Calculated properties

crystal, system, method, remark, "activation energy for migration under hydrostatic strain, volume change -1.5% [eV]", "activation energy for migration under hydrostatic strain, volume change +1.5% [eV]", activation energy for migration under -2% biaxial strain in the (001) plane [eV], activation energy for migration under +2% biaxial strain in the (001) plane [eV], "activation energy for migration in the most favorable orientation, uniaxially stressed along [100] to -1% strain [eV]", "activation energy for migration in the most favorable orientation, uniaxially stressed along [100] to +1% strain [eV]"
tetragonal germanium dioxide, "diffusion of interstitial He, path: the lowest for long-range travel along one line, charge 0", r²SCAN, not checked against measurements, 0.173, 0.150, 0.205, 0.124, 0.216, 0.203